Simulation summary

Formula & Space group & Case & Functional & Remark & Result & experimental value \\
\hline
MnAuCu$_{6}$ & #187 & V$_{\mathrm{Cu}}^{0}$ (site 1 of 2), cell size N$_{atoms}$ = 24 & r2SCAN+rVV10 & not the ground state & density of states within about 0.4 eV of the Fermi level 0.360 states/eV per atom; spin polarisation near the Fermi level -13.15 %; net spin moment of the cell 12.75 μB; largest spin moment on one atom 4.152 μB & - \\
Sc5MnCu4 & P4/mmm & (110) surface, 6.7 Å film & HISS & - & calculated band gap 0.0 eV & - \\
rutile-type RuO$_{2}$ & - & - & vdW-DF3-opt1 & - & density of states within about 0.4 eV of the Fermi level 0.698 states/eV per atom & - \\
AuInSn & F-43m & Zn substituting for In, 1 in 8 & DFT-PBEsol & doubtful & density of states within about 0.4 eV of the Fermi level 0.323 states/eV per atom & - \\
SrMgAg & - & (100) slab, thickness: approx. 9 Å, indexing: ordered cell, substitution: Cu for outermost Ag & DFT (r2SCAN) & - & density of states within about 0.2 eV of the Fermi level 0.544 states/eV per atom & - \\
La3Ti4O12 & Amm2 & neutral Ti-on-La antisite (site 2 of 3), 38-atom cell & DFT-PBEsol & - & density of states within about 0.4 eV of the Fermi level 0.337 states/eV per atom & - \\
ordered MoSe$_{0.75}$Te$_{1.25}$ & #6 & V$_{\mathrm{Mo}}^{0}$ (site 2 of 4), cell size N$_{atoms}$ = 24 & r2SCAN+rVV10 & - & calculated gap between filled and empty levels 0.000 eV & - \\
IrPtPd$_{4}$Ge$_{8}$ & #2 & - & PET-OMat-S (machine-learned potential) & - & transverse speed of sound in a polycrystal 2.212 km/s; elastic Debye temperature 284.6 K & - \\
Sr$_{4}$MgIn$_{3}$ & #166 & - & r2SCAN+SOC & - & density of states within about 0.4 eV of the Fermi level 0.574 states/eV per atom & - \\
BaPd2InAl & Cmme & Sr substituting for Ba, 1 in 6 & DFT (r2SCAN) & - & density of states within about 0.4 eV of the Fermi level 0.497 states/eV per atom & - \\
Ca$_{4}$PdIn (001) & #15 & 8.4-Å-thick slab & rev-vdW-DF2 & - & density of states within about 0.2 eV of the Fermi level 0.698 states/eV per atom & - \\
CdS & P42/mnm & - & DFT (LDA) & doubtful: it includes the strain energy of another functional's geometry & formation energy -0.6 eV/atom & CdS (P63mc): formation enthalpy -144 kJ/mol (298 K) \\
Heusler Rh$_{2}$CuSn & #225 & Pt$_{\mathrm{Rh}}$, sublattice concentration 1/16 & SG4 & - & density of states within about 0.4 eV of the Fermi level 0.425 states/eV per atom & - \\
Ba$_{3}$Zn$_{2}$NiO$_{6}$ & #5 & - & OFR2 & - & calculated band gap 0.8 eV & - \\
Co$_{2}$PdNi (100) & #119 & 5.4-Å-thick slab & hybrid DFT (HSE06) & doubtful: the cells may be in different spin or electronic states, so their differences needn't come from the stated change & density of states within about 0.2 eV of the Fermi level 0.216 states/eV per atom; spin polarisation near the Fermi level 8.16 %; largest spin moment on one atom 2.392 μB & - \\
Sr3MoO6 & R-3 & neutral Sr interstitial, 40-atom cell, from the pure elements & DFT (r2SCAN) & - & formation energy 0.2 eV & - \\
CaLa$_{2}$As$_{2}$ & #127 & - & PET-OMat-S (machine-learned potential) & - & lowest optical phonon at the zone centre (negative if imaginary) 66.83 cm⁻¹ & - \\
Nb$_{2}$Ru$_{2}$Au & #127 & Ni$_{\mathrm{Au}}$, sublattice concentration 1/6 & DFT (r2SCAN) & - & density of states within about 0.4 eV of the Fermi level 0.615 states/eV per atom & - \\
Y$_{6}$ZnSe$_{5}$ (010) & #12 & 12.1-Å-thick slab & DFT-PBEsol & - & surface energy 1.0 J/m2 & - \\
MgCd$_{4}$Se$_{2}$Te$_{3}$ & #8 & - & hybrid DFT (HSE06) & - & calculated widest gap near the Fermi level 1.598 eV; calculated gap between filled and empty levels 1.598 eV & - \\
In3Ga2As4Sb & R3m & (11-20) surface, 6.4 Å film & DFT (r2SCAN) & - & electron affinity 4.5 eV & - \\
BaCuSb (11$\bar{2}$0) & #194 & 6.8-Å-thick slab & r2SCAN+D3(BJ) & - & calculated band gap 0.6 eV & - \\
TiVO$_{4}$ & - & (010) slab, ~8 Å thick ({100} of the parent tetragonal lattice), outermost O replaced by Se & DFT (r2SCAN) & - & magnetic moment 0.2 μB/atom & - \\
GeS & - & V$_{\mathrm{S}}^{0}$ in a sheet, cell size N$_{atoms}$ = 32 & hybrid DFT (HSE06) & doubtful & ionization potential 6.2 eV & - \\